DFT results

Crystal  Space group  Case  Method  Remark  Result  expt.
TiTaPtAl3  Amm2, #38  iridium-for-platinum substitution (Ir_{Pt}), 1 out of 6  r²SCAN  -  cell parameter a 3.901 Å; b 3.864 Å; lattice constant c 12.38 Å; mean dopant-site bond length (CN = 12) 2.777 Å; atomic volume change ΔΩ/Ω_0 -0.203 %  -
BeHg4Se5  I-4, #82  phosphorus-for-selenium substitution (P_{Se}) (next to 4 Hg), doped with 5% phosphorus  GGA-PBEsol  -  calculated gap between the highest occupied and lowest unoccupied levels 0.000 eV  -
Rh6CoPt2  C2/m, #12  (100) surface plane, thickness t = 10.8 Å  r²SCAN  -  vacuum work function 4.65 eV  -
Cd5Zn3S7Se  P3m1  Cl substituting for S (site 5 of 7), 1 in 21  MACE-MPA-0 (machine-learned potential)  -  energy of substitution -0.01 eV  -
BaGa2Ge2  I4/mmm, #139  -  HSE  -  average DOS within approximately ±0.2 eV of the Fermi level 0.292 states/eV per atom  -
Si7C5  Pm  -  GFN1-xTB (tight binding)  -  average DOS within approximately ±0.4 eV of the Fermi level 0.171 states/eV per atom  -
NiTl2OsO6  Fm-3m, #225  chromium-for-nickel substitution (Cr_{Ni}), 1 out of 4  r²SCAN+rVV10  not the ground state  max. atomic spin moment m_s 2.462 Bohr magnetons  -
La2AuZnSi2  P-6m2, #187  -  PET-OMAD-S (machine-learned potential)  -  C44 48.35 GPa; Voigt-Reuss-Hill Poisson ratio ν_VRH 0.280; v_L (polycrystal) 4.374 km s⁻¹; aggregate shear-wave velocity V_S 2.419 km s⁻¹; θ_D from elastic constants 285.7 K  -
RhPt3Al4  R3  Ir substituting for Pt, 1 in 12  MACE-MPA-0 (machine-learned potential)  -  energy of substitution 0.55 eV  -
TaB2  I41/amd  -  r²SCAN+D3(BJ)+SOC  doubtful: it includes the strain energy of another functional's geometry  E_f -0.69 eV atom⁻¹  TaB2 (P6/mmm): formation enthalpy = -209.2 kJ/mol, or -0.72274 eV/atom (298 K)
Hf2Zr2TiN5  I4mm, #107  -  r²SCAN  -  cell parameter a 3.184 Å; lattice constant c 22.57 Å  -
HfVMn4  F-43m  Y substituting for Hf, 1 in 4  GGA-PBEsol  -  cell parameter a 6.734 Å; mean dopant-site bond length (CN = 16) 2.865 Å; atomic volume change ΔΩ/Ω_0 1.606 %  -
MnGeCl4  C2/m, #12  -  r²SCAN  -  max. atomic spin moment m_s 4.566 Bohr magnetons  -
Sc10Sb5As3Se2  Pm, #6  -  HISS  -  calculated band gap E_g 0.00 eV  -
HfCuSi2  P4/nmm, #129  (100) surface plane, thickness t = 9.1 Å  HSE  -  average DOS within approximately ±0.2 eV of the Fermi level 0.360 states/eV per atom  -
Mg3YCu8  Cm, #8  silver-for-copper substitution (Ag_{Cu}) (site 1 of 4), 1 out of 24  BEEF-vdW  doubtful: it includes the strain energy of another functional's geometry  energy of substitution 0.27 eV  -